crystal & space group & system & functional & remark & result \\
\hline
In$_{3}$AsSb$_{2}$ & No. 156 & - & HSE06 & - & volume 32.9 Å³ per atom \\
YClI$_{2}$ & No. 12 & - & rVV10 & - & energy of formation -2.02 eV per atom \\
Sr$_{2}$Nb$_{2}$Se$_{7}$ & No. 36 & - & PBEsol & - & lowest optical phonon at the zone centre (negative if imaginary) -76.74 cm⁻¹ \\
Sr2CaPbTe4 & P2/m & +0.5% uniaxial strain along [001] & LDA & - & calculated smallest direct gap 2.005 eV \\
BaGaAlS$_{4}$ & No. 125 & - & BLYP & - & mean electron mass 0.43 electron masses \\
MoAlC & No. 129 & - & r2SCAN & - & calculated band gap 0.00 eV \\
In$_{2}$AlGaP$_{2}$Sb$_{2}$ & No. 8 & -0.8% biaxial strain parallel to (010) & HSE06 & - & lowest optical phonon at the zone centre (negative if imaginary) 45.36 cm⁻¹ \\
Ti$_{4}$Ru$_{4}$C$_{3}$N & No. 107 & - & MACE-MPA-0 (machine-learned potential) & without LO-TO splitting & top optical phonon 614 cm⁻¹ \\